Calculated properties

According to HSE06 ΔSCF on r2SCAN+rVV10 geometries, an O atom (bonded to N, and to Al of the surface) of intact adsorbed N2O on bare α-Al2O3(0001) (coverage 0.73 per nm²) (remark: not checked against measurements; less sure, as electrons probably drifted into a level that the hole pulls down) has a core-level O 1s binding-energy shift (relative to O bonded to N in gaseous N2O) of 0.10 eV.
At the GGA-PBEsol level, the band of the symmetric Si-C stretch of CH3 bonded to Si (one mode per cell) at the reacting site after the step O-H* + SiMe3(NMe2) → O-SiMe3* + HNMe2 on hydroxylated MgO(111), with 13.1 bridging OH per nm² (0.9 nm² cell) (remark: not checked against measurements; the product may have lower forms; rough, from few k-points) shows an infrared intensity (per cell, summed over both in-plane directions) of 0.0 km/mol.
According to r2SCAN-D4//ωB97X-D3(BJ), the gas-phase dissociation AlMe2(GeH3) → AlMe2 + GeH3 (remark: not checked against measurements) has a bond dissociation energy at 0 K of 2.83 eV.
At the PBEsol ΔSCF on r2SCAN+rVV10 geometries level, a Ge atom (in GeH3; bonded to 3 H, and to Ir of the surface) of the adsorbed product of the step GeH4 → GeH3* + H* on clean Ir(111) (adsorbed at an areal density of 0.98/nm²) (remark: not checked against measurements; a 3p hole stands in for the 3d one; the product may have lower forms) shows a core-level Ge 3d5/2 binding-energy shift (relative to Ge bonded to 4 H in gaseous GeH4, after adding the adsorbate-free surface's work function) of -2.54 eV.